Formula; Symmetry; Case; Method; Remark; Result
CaYSe2; P4/mmm; -; r2SCAN; without LO-TO splitting; highest optical phonon frequency at Γ 230 cm⁻¹
ordered HgGa0.5Al0.5; C2/m; -; PBEsol; without LO-TO splitting; highest optical phonon frequency at Γ 232 cm⁻¹
ordered Mg0.75Zn0.25O; P-6m2; (0001)-plane biaxial strain: -0.75%; HSE06; -; calculated lowest direct band-gap energy E_dir 4.407 eV
Zr2RhGe; P21/m; -; HSEsol; -; DOS near E_F (about ±0.2 eV) 0.555 states/eV per atom